crystal	space group	method	result
tetragonal Ca5Ir2Bi	I4/mcm, #140	r2SCAN meta-GGA	electric field gradient Vzz at Bi 3.53 ×10²¹ V/m²; bismuth electric field gradient (EFG) asymmetry parameter 0.00; modulus of the bismuth nuclear quadrupole coupling e²Qq/h 36.0 MHz; frequency of the uppermost Bi NQR line 6.00 MHz
tetragonal Ca2IrPt3Sn4	P-4m2, #115	r2SCAN meta-GGA	electric field gradient Vzz at Ca 0.95 ×10²¹ V/m²; calcium electric field gradient (EFG) asymmetry parameter 0.27; modulus of the calcium nuclear quadrupole coupling e²Qq/h 0.933 MHz; frequency of the uppermost Ca NQR line 0.198 MHz
monoclinic SrFe2Ge2	C2/m, #12	r2SCAN meta-GGA	electric field gradient Vzz at Sr -2.04 ×10²¹ V/m²; strontium electric field gradient (EFG) asymmetry parameter 0.12; modulus of the strontium nuclear quadrupole coupling e²Qq/h 15.1 MHz; frequency of the uppermost Sr NQR line 2.51 MHz; electric field gradient Vzz at Fe -1.37 ×10²¹ V/m²; iron electric field gradient (EFG) asymmetry parameter 0.82
tetragonal Cu2MnTiS4	I-42m, #121	r2SCAN meta-GGA	electric field gradient Vzz at S -1.45 ×10²¹ V/m²; sulfur electric field gradient (EFG) asymmetry parameter 0.62; modulus of the sulfur nuclear quadrupole coupling e²Qq/h 2.43 MHz; frequency of the uppermost S NQR line 1.29 MHz